Computed values

DFT-r2SCAN gives a neutral F vacancy in LaRhPF [P4/nmm] (32-atom cell, from the pure elements) a formation energy E_f of 6.13 eV.

optB88-vdW predicts that the neutral point defect H_i in CuCrO2 (cuprous chromite) [C2/m] (32-atom supercell, referenced to the pure elements) (remark: doubtful: it includes the strain energy of another functional's geometry) has a formation energy E_f of 0.89 eV.

DFT-r2SCAN gives a neutral In vacancy (site 1 of 2) in In2Al2BAs5 [R3m] (40-atom cell, from the pure elements) (remark: doubtful) a formation energy E_f of 2.45 eV.

optB86b-vdW gives the neutral point defect Ge_Mn (next to 3 Al, 2 Ge and 7 Mn) in Mn4AlGe [Pmc2_1] (24-atom supercell, referenced to the pure elements) (remark: doubtful: it includes the strain energy of another functional's geometry) a formation energy E_f of -0.29 eV.